First-principles data

Q: What does r2SCAN meta-GGA give for tetragonal NbAgAu in P4/nmm?
A: The 4d-projected local density of states at the Fermi level per eV per niobium atom is 0.63, the 4d-projected local density of states at the Fermi level per eV per silver atom is 0.030 and the 5d-projected local density of states at the Fermi level per eV per gold atom is 0.077.

Task: estimate the r2SCAN meta-GGA result for Cu13Ge3MoS16 in P-43n.
Answer: 3d-projected local density of states at the Fermi level per eV per copper atom 0.35, 4s-projected local density of states at the Fermi level per eV per germanium atom 0.004, 4p-projected local density of states at the Fermi level per eV per germanium atom 0.026, 4d-projected local density of states at the Fermi level per eV per molybdenum atom 0.31 and 3p-projected local density of states at the Fermi level per eV per sulfur atom 0.28

Task: estimate the r2SCAN meta-GGA result for orthorhombic Mg5HfIr6 in Cmmm.
Answer: 5d-projected local density of states at the Fermi level per eV per hafnium atom 0.27 and 5d-projected local density of states at the Fermi level per eV per iridium atom 0.37

Task: estimate the r2SCAN meta-GGA result for tetragonal CaYCo4P4 in P4/mmm.
Answer: 3d-projected local density of states at the Fermi level per eV per calcium atom 0.19, 4d-projected local density of states at the Fermi level per eV per yttrium atom 0.38, 3d-projected local density of states at the Fermi level per eV per cobalt atom 0.51 and 3p-projected local density of states at the Fermi level per eV per phosphorus atom 0.17

Q: What does r2SCAN meta-GGA give for Ba8Ag2In3 in Cmmm?
A: The 5d-projected local density of states at the Fermi level per eV per barium atom is 0.85, the 4d-projected local density of states at the Fermi level per eV per silver atom is 0.017, the 5s-projected local density of states at the Fermi level per eV per indium atom is 0.034 and the 5p-projected local density of states at the Fermi level per eV per indium atom is 0.75.

Q: What does r2SCAN meta-GGA give for monoclinic Ca2Ag in C2/m?
A: The 3d-projected local density of states at the Fermi level per eV per calcium atom is 0.56 and the 4d-projected local density of states at the Fermi level per eV per silver atom is 0.023.

Task: estimate the r2SCAN meta-GGA result for WCr4Pt in F-43m.
Answer: 5d-projected local density of states at the Fermi level per eV per tungsten atom 1.29, 3d-projected local density of states at the Fermi level per eV per chromium atom 1.04 and 5d-projected local density of states at the Fermi level per eV per platinum atom 0.75

Task: estimate the r2SCAN meta-GGA result for orthorhombic Ba6Si5N2 in Pmmn.
Answer: 5d-projected local density of states at the Fermi level per eV per barium atom 0.24, 3p-projected local density of states at the Fermi level per eV per silicon atom 0.18 and 2p-projected local density of states at the Fermi level per eV per nitrogen atom 0.063